TiV₅(100) surface in Cmmm, orthorhombic, 8.6 Å film; HSE03; calculated band gap: 0.00 eV
VPd₃Cu₂(101) surface in P4/mmm, tetragonal, 13.2 Å film; rMS-RPBEl; electronic DOS in a window of about ±0.2 eV centered on the Fermi energy: 0.729 states/eV per atom
Sr2CuO3 in Immm, Se substituting for O (next to 2 Cu), 1 in 15; HISS (remark: doubtful: the cells may differ in a second way, such as a distortion that only some of them made, so their differences needn't come from the stated change); electronic DOS in a window of about ±0.4 eV centered on the Fermi energy: 0.101 states/eV per atom
Pt₄S₃Se₃Te₂ in P1, triclinic, Ga at the Pt position (next to 5 S and 1 Se), 1 in 8; PET-OMat-S (machine-learned potential) (remark: doubtful: it includes the strain energy of another functional's geometry); substitutional energy: -0.31 eV
InGa₇Te₃Se₅ in P3m1, trigonal, Sn at the Ga position (site 3 of 7), 1 in 21; r2SCAN+D3(BJ)-ATM (remark: doubtful: it includes the strain energy of another functional's geometry); substitutional energy: 1.52 eV
SiO₂ in P6₃22, hexagonal, Na at the Si position, 1 in 12; DFT-PBEsol (remark: doubtful: the cell's symmetry or starting geometry may have kept it from a lower structure); substitutional energy: 11.59 eV
Hf4MoGe3 in C2/c, Zn substituting for Ge (next to 2 Ge and 8 Hf), 1 in 12; DFT-r2SCAN; substitutional energy: 0.94 eV
Sc4HfTiO10 in Amm2; DFT-HSE06 (remark: doubtful: it includes the strain energy of another functional's geometry); energy of mixing ΔE_mix (reference states: Sc₂TiO₅ and Sc₂HfO₅, both in space group Cmcm): 2.059 meV/atom
La₄RuAu₃ in Pmm2, orthorhombic; DFT-PBEsol; compression modulus: 75 GPa
Hf₃ZrO in P1, triclinic, C at the O position (next to 5 Hf and 1 Zr), 1 in 6; MACE-MPA-0 (machine-learned potential); substitutional energy: 3.96 eV
FePt3Ni2 in P-1; DFT-PBEsol; volume: 13.1 Å³/atom
Zn2ZrF8 in C2/m, (001) surface, 8.5 Å film; DFT-r2SCAN; ionization potential (IP): 8.53 eV